Calculated properties

Formula, System, Theory, Remark, Result
"HfO2(-111) (monoclinic, hydroxylated, terminal OH 2.3/nm², bridging OH 2.3/nm²)", "band of the Hf-O stretch of OH bonded to two Hf (mixed with the bend of OH bonded to two Hf; the higher in wavenumber of 2 such; one mode per cell) at the reacting site before the step O-HfCl3* + H2O → O-HfCl2(OH)* + HCl (earlier: HfCl4 binds at O-H and loses Cl as HCl), 1.3 nm² cell", DFT-PBEsol, -, ⟨d⟩ of the stretching bonds 2.046 Å
aqueous cleavage of the Si-O bond of Si(C(CH3)3)(CH3)2-OSiH3 (a cluster model of a silylated oxide or low-k film) by OH⁻, "3 further explicit waters, etchant at 1 mol/L, associative path", r²SCAN-D4/SMD//B3LYP-D4, this method missed its lab check; the change with temperature is unreliable, "log10 k (Eyring, per bond, k in s⁻¹, 80 °C, 1 M etchant) -2.2"